Computed values

[EAM (force field)] monoclinic Co6PdNi (Pm, No. 6), (001) in-plane biaxial strain of -1.5%: ΔE vs. the undeformed cell = 5.696 meV/atom, average in-plane stress (tensile positive) = -5.402 GPa
[HSE06@PBE] trigonal ordered WS0.75Se1.25 (P3m1, No. 156), (0001) in-plane biaxial strain of -3%: calculated energy gap = 1.21 eV